DFT results

We ran GFN1-xTB (tight binding) on AlB3N4 (P-43m, No. 215) (-1.5% [110] uniaxial strain, lateral dimensions fixed) and found that its computed band gap is 5.36 eV.

We ran r2SCAN+D3(BJ) on ScY2Ga2N5 (R3m, No. 160) and found that its computed band gap is 1.85 eV.